DFT results

Compound & Space group & Theory & V/N [Å³ per atom] \\
\hline
SrSiOTeSe & P212121, orthorhombic & HSE06+D3 & 23.2 \\
Rb3FeO4 & Imm2 & r2SCAN+U & 20.4 \\
InAuHf & P63/mmc, hexagonal & r2SCAN meta-GGA & 19.8 \\
CrYCaO4 & Aem2, orthorhombic & r2SCAN+U & 12.0 \\
RuMoGe & Pnma, orthorhombic & r2SCAN meta-GGA & 14.8 \\
SrGeN2 & I-4m2, tetragonal & r2SCAN meta-GGA & 13.1 \\
MoKS2 & P2/c, monoclinic & r2SCAN meta-GGA & 21.4 \\
CrFeLi2O4 & C2/m, monoclinic & r2SCAN+U & 8.9 \\